Simulation summary

With ωB97M-V//ωB97X-D3(BJ), we obtain for gaseous GaCl(NMe2)2 (name: chlorobis(dimethylamido)gallium) a nitrogen 2p content of the orbital vacated by vertical electron removal of 77 %, a hydrogen 1s content of the orbital vacated by vertical electron removal of 18 % and a root-mean-square radius of the orbital emptied on vertical ionisation of 2.3 angstrom.
Calculations on Ru$_{\mathrm{i}}$ in hexagonal lanthanum oxide in P$\bar{3}$m1 (at the lowest point of the migration energy curve) with DFT (PBEsol) (remark: the supercell may bias an open shell's anisotropy; not checked against measurements) yield a lowest principal value of the elastic dipole tensor for q = +1, E$_{F}$ = E$_{VBM}$ (positive = expansive) of -0.7 eV, an elastic dipole tensor, middle principal component, q = +1, E$_{F}$ at VBM, positive if the defect expands the lattice of 5.8 eV and a maximum eigenvalue of the elastic dipole tensor P$_{ij}$ for q = +1 and E$_{F}$ = E$_{VBM}$ (positive = expansive) of 11.4 eV.
With transition-state theory with Eckart tunneling on PW6B95-D3(BJ)//ωB97X-D3(BJ), we obtain for the ligand-exchange pathway from IrF$_{6}$ + SiCl$_{4}$ to IrClF$_{5}$ + SiCl$_{3}$F in the gas phase (remark: not checked against measurements; strong spin-orbit coupling is left out) a decadic logarithm of the reaction rate constant in cm³ per molecule per second at 100 °C in the high-pressure limit of -25.8, a decadic logarithm of the reaction rate constant in cm³ per molecule per second at 200 °C in the high-pressure limit of -23.1, a decadic logarithm of the reaction rate constant in cm³ per molecule per second at 300 °C in the high-pressure limit of -21.4 and a decadic logarithm of the reaction rate constant in cm³ per molecule per second at 400 °C in the high-pressure limit of -20.1.
Calculations on a C₃-back-bonded Si dangling bond near the polar-face interfaces of nitrided SiO$_{2}$ with 4H-SiC (0.7 Å into the 4H-SiC from interface 1, the Si face, (0001), of 4H-SiC against nitrided SiO2, total charge 0, reaction: Si-H + H2O → Si-OH + H2) with RPBE (remark: one path at one site in one model; not checked against measurements) yield an activation energy of the forward reaction of 1.30 eV, a reverse activation energy of 2.68 eV and an E$_{FS}$ − E$_{IS}$ of -1.39 eV.
With scalar-relativistic r2SCAN, we obtain for an isolated pair of neutral Te and Os atoms (lowest electronic state found, relative to the separate atoms) (remark: not checked against measurements) an energy relative to the separated atoms at R = 0.4 Å of 8516.8 eV, an energy relative to the separated atoms at R = 0.45 Å of 5911.3 eV, an energy relative to the separated atoms at R = 0.5 Å of 4242.8 eV, an energy relative to the separated atoms at R = 0.6 Å of 2344.4 eV, an energy relative to the separated atoms at R = 0.7 Å of 1347.9 eV and an energy relative to the separated atoms at R = 0.8 Å of 797.7 eV.
With r2SCAN with semicore states, we obtain for an In atom (bonded to 6 O at 2.06 to 2.35 Å) in indium gallium oxide (amorphous, 2 In per 1 Ga) (quenched structure 2, no defects) (remark: such values missed their lab check, which had only other elements; a learned potential made the glass) a C_Q(¹¹⁵In) of 116 MHz.
With r2SCAN meta-GGA, we obtain for an O atom (bonded to 2 Ga and 1 Zn; 1.92 Å from the defect) at interstitial H (charge +1; as a hydroxyl; nearest metals Zn at 2.4 Å, Zn at 2.6 Å, In at 2.7 Å, Ga at 3.0 Å and In at 3.0 Å) in a-InGaZnO$_{4}$ (cooling rate 270 K/ps) (remark: not checked against measurements; a learned potential made the glass; includes a lasting rearrangement of the glass; without the cell's charged background, about 0.2 eV higher per unit of positive charge; with the core hole its sign may differ) an initial-state ΔBE(O 1s) vs. the O mean in the defect-free film of 0.24 eV and an O 1s BE shift (initial state only, same atom, defective minus pristine) of 0.40 eV.
With ωB97M-V//ωB97X-D3(BJ), we obtain for the gas-phase dissociative electron attachment e⁻ + BMe(PH3) → B(PH3) + CH3⁻ (remark: not checked against measurements; a ground state's spin is unsure) a thermochemical onset at 0 K of 3.62 eV.
Calculations on the decomposition of surface-bound CH$_{3}$C(CH$_{2}$)N to surface-bound CH$_{3}$C(CH)N and hydrogen adatom on Ni(111) with harmonic transition-state theory on r2SCAN+rVV10//rev-vdW-DF2 (remark: the same calculation in rev-vdW-DF2 missed its lab check on barriers) yield a log10 of the forward rate coefficient in s⁻¹ at 200 °C of 9.7, a log10 of the forward rate coefficient in s⁻¹ at 300 °C of 10.3, a log10 of the forward rate coefficient in s⁻¹ at 400 °C of 10.8 and a log10 of the reverse rate coefficient in s⁻¹ per surface site at 300 °C, for unit coverages of the reacting species of 8.6.
With harmonic transition-state theory on optB88-vdW//rev-vdW-DF2, we obtain for the reaction TiH(N(CH3)2)2Cl* → Ti(N(CH3)2)2Cl* + H* on Al-terminated γ-TiAl(110) (remark: the same calculation in rev-vdW-DF2 missed its lab check on barriers) a log10 of the forward rate coefficient in s⁻¹ at 200 °C of 10.1, a log10 of the forward rate coefficient in s⁻¹ at 300 °C of 10.6, a log10 of the forward rate coefficient in s⁻¹ at 400 °C of 11.0 and a log10 of the reverse rate coefficient in s⁻¹ per surface site at 300 °C, for unit coverages of the reacting species of 9.7.
With r2SCAN meta-GGA, we obtain for the V$_{\mathrm{O}}$-V$_{\mathrm{O}}$ associate in rutile germanium dioxide (global-minimum configuration found for each charge state) (remark: not checked against measurements) a (+/2+) charge transition level above the VBM of 2.04 eV, a pressure coefficient of ε(+2/+1) − E$_{V}$ of 12 meV/GPa and a pressure coefficient of E$_{C}$ − ε(+2/+1) of 39 meV/GPa.
With r2SCAN+rVV10, we obtain for wurtzite AlN with La on 16.7% of the cation sites ((0001) film at 0% biaxial strain, one quasi-random Al40La8N48 cell) a cell volume normalised by the number of cation sites of 23.68 Å³, a c/a ratio of 1.600, a mean u parameter of 0.3824 and a (σ$_{xx}$ + σ$_{yy}$)/2 with z along the plane normal, tensile positive of 0.0 GPa.
Calculations on MoCl$_{5}$ adsorbed on the hydrogen-terminated Si$_{0.5}$Ge$_{0.5}$(100) surface with a (2×1) dimer reconstruction and a single H on each dimer atom (molecular adsorption, coverage 0.82 nm⁻²) with r2SCAN+rVV10 (remark: one random arrangement of the alloy; a bond of the surface opens) yield a q$_{ads}$ (Bader, net) of -0.73 e, a vacuum level shift upon adsorption of 0.66 eV and a size of the Hirshfeld-partitioned spin moment on the adsorbed species of 1.08 μ_B.
Calculations on a pseudomorphic Re overlayer on Ag(100) with rev-vdW-DF2 (remark: the same calculation in r2SCAN+rVV10 missed its lab check on wetting) yield a ΔE per atom for adding monolayer 1 from unstrained bulk metal (< 0 for wetting) of 2.97 eV, an incremental formation energy per atom of layer 2 vs. unstrained bulk metal of -0.95 eV, an incremental formation energy per atom of layer 3 vs. unstrained bulk metal of 0.77 eV, a Δγ = (E$_{ML}$/sub − E$_{sub}$ − N E$_{bulk}$)/A of 5.63 J/m2, an adsorption energy per atom of the first monolayer, free-atom reference (positive = exothermic) of 5.12 eV and an energy per atom to bury the first monolayer beneath the top substrate layer of -0.88 eV.
Calculations on Si on Be's site in wurtzite BeO in P63mc with r2SCAN with HSE06 band edges (remark: the host's gap may be too narrow) yield a (2-/0) charge transition level above the VBM of 7.92 eV and a (2-/0) charge transition level below the CBM of 1.65 eV.
Calculations on the aqueous reaction Si(OH)$_{3}$-OH + HF (Si-O bond cleavage) (no further explicit waters, etchant at 1 mol/L, associative path) with PBE0-D3(BJ)/SMD//B3LYP-D4 (remark: this method missed its lab check) yield an activation free energy at 25 °C (largest rise from the reactants or any earlier minimum) of 96.3 kJ mol⁻¹ and a decadic logarithm of the Eyring–Polanyi rate per bond in s⁻¹ at 25 °C with etchant at 1 mol dm⁻³ of -4.1.